Compound & Space group & Case & Theory & Remark & Initial-state W 4f binding-energy shift from the perfect crystal (mean over 3 atoms 2.2 Å from the defect's centre) [eV] & Initial-state Se 3d binding-energy shift from the perfect crystal (one atom 3.1 Å from the defect's centre) [eV] & Initial-state Se 3d binding-energy shift from the perfect crystal (mean over 6 atoms 3.2 Å from the defect's centre) [eV] & Initial-state W 4f binding-energy shift from the perfect crystal (mean over 2 atoms 4.0 Å from the defect's centre) [eV] & Initial-state Se 3d binding-energy shift from the perfect crystal (mean over 3 atoms 4.0 Å from the defect's centre) [eV] & Initial-state Se 3d binding-energy shift from the perfect crystal (mean over 5 atoms 4.4 Å from the defect's centre) [eV] \\
\hline
2H-WSe2 & P63/mmc & vacancy of Se next to interstitial H, 2H polytype, at the measured lattice, charge +1 & r2SCAN meta-GGA & such values missed their lab check, which had only other elements & 0.63 & 0.38 & 0.39 & 0.41 & 0.14 & 0.50 \\